Simulation summary

formula; space group; system; theory; remark; result
InGaZnO4; P2/m; Si on Ga's site, Ga and Zn ordered in rows, charge +1; r²SCAN; -; "Bader atomic charge at a single Ga site (distance to defect centre: 3.5 Å) 1.91 e; Bader atomic charge at a single O site (distance to defect centre: 4.0 Å) -1.29 e"
beta-gallium oxide; -; O vacancy defect (Vac_{O}), charge 0, on the O site with 3 Ga at 1.84 to 1.94 Å, atom: Ga with 3 O at 1.88 to 1.93 Å and 1 Ga at 2.51 Å, 1.6 Å from the defect; r²SCAN; the vacancy's electrons may be shared out unevenly; "ground-state q_Bader(Ga) 1.32 e; change in Ga Bader charge relative to the perfect crystal -0.59 e"